HoCd2 (No. 191), (11-20) surface, 9.8-Å-thick slab / SevenNet-l3i5 (machine-learned potential) / surface energy γ: 0.66 J/m²
Y3Ag2Al7 (No. 166), Zr-for-Y substitution (ZrY) (20-fold site), dopant: Zr, 16.7% / LDA / DOS within ~0.4 eV of EF: 0.369 states/eV per atom